Simulation summary

PBEsol on HSE06 geometries predicts that Co in an interstitial position in Si-I (charge 0, spin 1/2, about D3d symmetry, nucleus: Si with 4 Si at 2.35 to 2.36 Å, 7.05 Å from the atom with the most spin, mean of 12 alike) (remark: not HSE06's ground state; another electronic state than HSE06's; not a gapped ground state in this method) has a Voronoi atomic spin population ρ of 0.001 electrons.